Calculated properties

Task: estimate the PBEsol ΔSCF on r2SCAN+rVV10 geometries result for a surface Ru atom (bonded to 9 Ru, and to Si of the adsorbate; level with the adsorbate-free surface's top heavy atom) beside the adsorbed product of the step SiCl4 → SiCl3* + Cl* on bare Ru(0001) (coverage 0.99 per nm²) (remark: its lab check passed, but had no case like this; the product may have lower forms).
Answer: E$_{B}$(Ru 3d5/2) (E$_{F}$ = 0, calibrated to one experimental line) 279.68 eV and Ru 3d5/2 relative binding energy (substrate line set to zero) -0.31 eV